| formula | space group | system | functional | distance between the Co-Co neighbours that the load stretches most (at 0% shear strain) [Å] | distance between the Co-Co neighbours that the load stretches most (at 1.4% shear strain) [Å] | distance between the Co-Co neighbours that the load stretches most (at 3.5% shear strain) [Å] | distance between the Co-Co neighbours that the load stretches most (at 7% shear strain) [Å] | distance between the Co-Co neighbours that the load stretches most (at 10.5% shear strain) [Å] | distance between the Co-Co neighbours that the load stretches most (at 12.2% shear strain) [Å] |
|---|---|---|---|---|---|---|---|---|---|
| cobalt (Co) | P6₃/mmc | under (10-10)[-12-10] shear, all other stress components relaxed | DFT (PBEsol) | 2.457 | 2.473 | 2.499 | 2.548 | 2.604 | 2.635 |